crystal; symmetry; case; method; remark; result
an isolated pair of neutral V and Ir atoms; -; lowest electronic state found, relative to the separate atoms; scalar-relativistic MP2; not checked against measurements; "interaction potential at an internuclear distance of 0.35 Å 6574.9 eV; interaction potential at an internuclear distance of 0.4 Å 4478.2 eV; interaction potential at an internuclear distance of 0.45 Å 3132.7 eV; interaction potential at an internuclear distance of 0.5 Å 2252.3 eV; interaction potential at an internuclear distance of 0.6 Å 1232.8 eV; interaction potential at an internuclear distance of 0.7 Å 685.7 eV"
bare TiN(100); -; "tricarbonyl(2,3-dimethylbutadiene)ruthenium adsorbed on a full inhibitor layer of pyridine (bound by pyridine → C5H4N* + ½ H2; 4.5 per nm²), less one molecule per cell,, 1.78 nm² cell"; rev-vdW-DF2//r2SCAN+rVV10; "not checked against measurements; its electronic state is in doubt"; molecular adsorption energy, E(surface + molecule) − E(surface) − E(molecule) -0.40 eV
gas-phase electron-impact dissociative ionization Si(SiH₃)F₃ + e⁻ → SiH₃⁺ + SiF₃ + 2e⁻; -; -; r2SCAN-D4//ωB97X-D3(BJ); not checked against measurements; thermochemical onset at 0 K 11.62 eV
a-InGaZnO₄ with a surface OH coverage of 6.9 per nm²; -; "tricarbonyl(trimethylenemethane)ruthenium adsorbed on a full inhibitor layer of butanethiol (bound by BuSH + OH* → C4H9S* + H2O; 5.2 per nm²), less one molecule per cell,, 1.16 nm² cell"; r2SCAN+rVV10; "one patch of a glass that a learned potential made; the slab has a lower form"; "shortest H(molecule)–H(inhibitor) distance 2.25 Å; height of the precursor's Ru relative to the undisturbed layer's topmost non-H atom 2.3 Å; sum of the Bader net atomic charges over the adsorbed molecule 0.00 e"
bare anatase TiO2(101); -; "surface Ti atom (bonded to 4 O, and to 2 F of the adsorbate; 0.6 Å below the adsorbate-free surface's top heavy atom) beside reacted F2 (split into 2 × F (on Ti)), coverage 0.86 per nm²"; r2SCAN ΔSCF on r2SCAN+rVV10 geometries; "its lab check passed, but had no case like this; its calibration, in a metal, may not carry over; other products may be lower; less sure, as electrons probably drifted into a level that the hole pulls down; less sure for a transition metal in a compound"; Ti 2p3/2 binding energy (referenced to the vacuum level of the adsorbate-free surface, calibrated to one measured line) 464.00 eV
second activated complex formed as HCl splits the aluminum–oxygen bond of AlF₂(H₂O)-OAl(OH)₂(H₂O) (a cluster mimicking Al₂O₃) in aqueous solution; -; "3 further explicit waters, etchant at 1 mol/L, its parts already together, a path on which the metal first binds the new group; at this point: Al-O breaks"; B3LYP-D4/C-PCM; -; "interatomic distance r(Al-O) for the bond to the departing group 2.890 Å; modulus of the imaginary frequency ωi 66 1/cm"
(101) surface of α-cristobalite SiO₂ with 4.9 Q³ silanols/nm²; -; band of the scissor of SiH2 bonded to I and O (one mode per cell) at the reacting site after the step O-H* + SiH2I2 → O-SiH2I* + HI, 1.6 nm² cell; PBEsol; "not checked against measurements; the product may have lower forms"; IIR per cell (E ⊥ surface) 2.6 km/mol
single H substituting for one O in amorphous Ga–Zn oxide of composition Ga:Zn = 2:1; -; charge +1, with H bonded to Ga at 1.65 Å, Zn at 1.69 Å, and 2.63 Å from the nearest O; r²SCAN; "a learned potential made the glass; this method's wavenumbers just missed their lab check"; "highest harmonic vibrational frequency of H 1792 1/cm; H Bader charge -0.46 e"
MoO(CH₃)Cl₂* + H* -> MoOCl₂* + CH₄* on Mo (110); -; -; RPBE//rev-vdW-DF2; "this method puts whole depositions too far uphill; a bond is so stretched that an adsorbate may be little more than its pieces"; reaction energy with each species adsorbed separately 0.03 eV
hydroxylated α-Al2O3(0001), with 5.1 terminal OH and 5.1 bridging OH per nm²; -; reaction O-H* + HfCl4 → O-HfCl3* + HCl (first ligand exchange), 1.37 nm² cell; RPBE//r2SCAN+rVV10; "r2SCAN+rVV10 missed its lab check on barriers; a higher saddle may lie on the way; other bonds change too"; "intrinsic activation energy (adsorbed state to transition state) 2.34 eV; overall barrier for reaction and desorption, taken as the largest uphill energy difference from any earlier to any later state 2.34 eV"
Zr3Hg; Pm-3n; r2SCAN structure; PBEsol; -; Fermi velocity averaged over the Fermi surface 4.17 ×10⁵ m/s
clean Si(100)-p(2×2) surface with asymmetric dimers; -; "O atom (bonded to C, and to Si of the surface; O-C 1.31 Å, O-surface Si 1.83 Å) of intact adsorbed Cr(CO)6, coverage 0.85 per nm²"; r2SCAN+rVV10; -; height along the surface normal, measured from the adsorbate-free slab's topmost heavy atom 1.3 Å
gaseous TaBr; -; name: tantalum monobromide; PBE0-D3(BJ)//ωB97X-D3(BJ); a ground state's spin is unsure; relative electronic energy of the quintet state (triplet = 0) -0.19 eV
Ru(0001), with a quarter layer of O in hcp hollows (2×2); -; "Cl atom (bonded to Si; one of 2 alike) of intact adsorbed Si(nPr)Cl3, coverage 0.99 per nm²"; RPBE ΔSCF on r2SCAN+rVV10 geometries; "not checked against measurements; at best metastable, as a reacted form is lower; the hole is probably overscreened in this small cell; a charge-transfer final state, so the main line may lie higher"; core-level Cl 2p3/2 binding-energy shift (relative to Cl bonded to Si in gaseous Si(nPr)Cl3, after adding the adsorbate-free surface's work function) -0.67 eV
gaseous MoO2Cl(OMe)⁻; -; doublet, anion of: chloro(methoxo)dioxomolybdenum; ωB97X-D3(BJ); -; "net atomic charge of molybdenum in the Hirshfeld scheme 0.71 e; Hirshfeld charge per terminal O on the central Mo atom -0.49 e; net atomic charge of chlorine in the Hirshfeld scheme -0.36 e; Hirshfeld fragment charge of CH3O -0.38 e; Hirshfeld atomic spin population of molybdenum 0.80; Hirshfeld spin density on each terminal O of the central Mo atom 0.03"
HfO2; P42/nmc; La on Hf's site; r²SCAN; this charge state isn't settled; "Bader charge on La for defect charge state q = +1 2.17 e; Bader charge on La for defect charge state q = -1 2.13 e; Bader charge on La for defect charge state q = -2 2.06 e"
gaseous NbOF3⁻; -; doublet, anion of: trifluorooxoniobium; ωB97X-D3(BJ); -; "Nb–O distance 1.730 Å; shortest central atom–ligand distance d(Nb–F) 1.948 Å; longest Nb–F distance from the central atom to a ligand 1.975 Å; smallest F–Nb–F bond angle 93 deg; maximum bond angle θ(F-Nb-F) 133 deg; smallest F–Nb–O valence angle 105 deg"
interstitial H in amorphous Ga-Zn oxide (Ga:Zn = 1:1); -; 162-atom sample no. 4, Fermi level at the conduction band minimum, against ½H2; r²SCAN; "a learned potential made the glass; the activation energy is too high, to judge by measurements"; ΔEf(min) + ΔEm(long-range) for charge state +1 0.65 eV
beta-Si₃N₄; -; B_{Si}, charge 0, Cs symmetry, local vibrational mode: the highest of 2, in a phonon gap; PBEsol at r2SCAN's lattice; its lab check passed, but had no case like this; harmonic frequency calculated in the 84-atom host supercell with one k-point 815 1/cm
isolated W adatom on Ta(110) with 25% Al in the top layer; -; -; transition-state theory on r2SCAN+rVV10; "not checked against measurements; the added element's arrangement is assumed"; "per-path rate constant for hopping in the lowest-barrier direction at 25 °C 1.6e-13 s⁻¹; per-path rate constant for hopping in the lowest-barrier direction at 100 °C 2e-08 s⁻¹; per-path rate constant for hopping in the lowest-barrier direction at 250 °C 0.013 s⁻¹; per-path rate constant for hopping in the lowest-barrier direction at 400 °C 22 s⁻¹"
single Cr atom on freestanding 1T-HfS₂ monolayer with two S vacancies at nearest sites on opposite faces; -; -; HSE06+rVV10 on r2SCAN+rVV10 geometries; not checked against measurements; permeation barrier across the sheet, referenced to the landing site 1.73 eV
Cu(111) (clean surface); -; reaction HfCp(OMe)3 → Hf(C5H5)(OMe)2* + OMe* (HfCp(OMe)3 = (cyclopentadienyl)trimethoxohafnium), 0.88 nm² cell; optB88-vdW//r2SCAN+rVV10; "r2SCAN+rVV10 missed its lab check on barriers; crowded by its periodic images"; "barrier height measured from the adsorbed state 0.69 eV; apparent barrier (transition state vs. separated reactants) -0.36 eV"
gaseous Mo(cod)(CO)4⁻; -; doublet, anion of: tetracarbonyl(1,5-cyclooctadiene)molybdenum; ωB97X-D3(BJ); -; "net atomic charge of molybdenum in the Hirshfeld scheme 0.28 e; Hirshfeld charge on the 1,5-cyclooctadiene ligand -0.42 e; least positive Hirshfeld partial charge among the CO ligands -0.27 e; maximum Hirshfeld ligand charge q_max(CO) -0.18 e; Hirshfeld atomic spin population of molybdenum 0.09; Hirshfeld spin population on the 1,5-cyclooctadiene ligand 0.25"
rutile TiO₂ with 2 Ti replaced by Dy and 1 oxygen vacancy in a supercell of 16 formula units; -; lowest arrangement found, stress-free, space group P1, the ideal rutile cell's axes a ≤ b, single domain at 0 K and fixed strain; LDA; "the same calculation in r2SCAN+rVV10 missed its lab check; the rutile cell is partly reconstructed; the rutile cell can't hold a distortion that may lower it; seems to include a switch that may be irreversible; the cell is polar, so this may be a frozen ferroelectric's response; undoped rutile TiO2 comes out much too soft"; "dielectric constant along c between fields of ±1 MV/cm 189; electric polarisation induced by a 1 MV/cm field in the less polarisable sense of the c axis 10.57 μC/cm2; U_stored (1 MV/cm, E ∥ c, stiffer polarity) 4.82 J/cm³; P_ind (1 MV/cm, c axis, softer polarity) 22.68 μC/cm2; electrostatic energy density stored under a field of 1 MV/cm applied in the softer sense of the c axis 9.49 J/cm³"